Crystal & Symmetry & Case & Method & Result \\
\hline
MgRhZn & - & (001) film, about 14 Å thick (on the ordered crystal's own axes) & WC & near-Fermi-level density of states (DOS, window half-width ≈ 0.2 eV) 0.476 states/eV per atom \\
(0 0 1)-oriented PtSbTe surface & P2$_1$3 & film thickness 13.1 Å & PBEsol & vacuum work function 4.6 eV \\
(1 0 0)-oriented MoNbO$_4$ surface & I-4m2 & film thickness 6.0 Å & HSE06 & vacuum work function 4.1 eV \\
Fe2CoGe & F-43m & Mo substituting for Ge, 25% Mo & PBEsol & near-Fermi-level density of states (DOS, window half-width ≈ 0.4 eV) 0.718 states/eV per atom; DOS spin polarization near E$_F$ -13.25 %; net magnetic moment of the simulation cell (spin only) 20.09 μB; maximum spin magnetic moment on a single atom 2.744 μB \\